DFT results

## diamond cubic Si in Fd-3m, interstitial Nb, charge +2, spin 3/2, about Td symmetry, nucleus: Si with 4 Si at 2.35 to 2.44 Å and 1 Nb at 2.79 Å, 2.79 Å from the atom with the most spin, mean of 6 alike
HSE06 results
remark: sensitive to the k-mesh
net spin on the atom (in its Voronoi cell): 0.128 electrons
net s spin on the atom (in its PAW sphere): 0.001 electrons
net p spin on the atom (in its PAW sphere): 0.040 electrons
net d spin on the atom (in its PAW sphere): 0.001 electrons